We ran vdW-DF on the (1 0 0) facet of ScZrTe (P4/nmm, no. 129) (12.2 Å film) and found that its workfunction is 2.98 eV. When a (100) film of PdNi4 (about 7 Å thick ({211} on the underlying cubic axes), with Co for the outermost Ni) is calculated with DFT-PBEsol, the workfunction is 4.70 eV. When the (1 1 0) facet of MgPt8 (I4/mmm, no. 139) (5.9 Å film) is calculated with rev-vdW-DF2, the workfunction is 5.76 eV. When a (110) film of Sr2PdAg (about 13 Å thick, with Au for the outermost Ag) is calculated with DFT-r2SCAN, the workfunction is 2.48 eV. We ran DFT-PBEsol on the (1 0 0) facet of Ti2TaNi2Al5 (P4/mbm, no. 127) (8.6 Å film) and found that its workfunction is 4.07 eV. When the (0 0 1) facet of Ta2Nb9 (C2/m, no. 12) (12.4 Å film) is calculated with DFT-HSE06, the workfunction is 3.84 eV. We ran MS1 on a (100) film of ZrTiAs (about 8 Å thick, with Ta for the outermost Ti) and found that its workfunction is 3.85 eV. When the (1 1 0) facet of CaYS2 (P4/mmm, no. 123) (11.0 Å film) is calculated with DFT (LDA) (remark: doubtful), the workfunction is 2.48 eV. When the (10-11) facet of Co2AgSn4 (R-3m, no. 166) (3.6 Å film) is calculated with HISS, the workfunction is 4.19 eV. We ran DFT-HSE06 on the (0 0 1) facet of Ru4Ir4Ni (I4/mmm, no. 139) (5.6 Å film) and found that its workfunction is 5.14 eV. We ran DFT-PBEsol on the (1 0 0) facet of Zr2Ti3Ge4 (P21/c, no. 14) (13.0 Å film) and found that its workfunction is 4.77 eV. When a (110) film of Y2CuGa (about 7 Å thick) is calculated with SOGGA, the workfunction is 3.63 eV.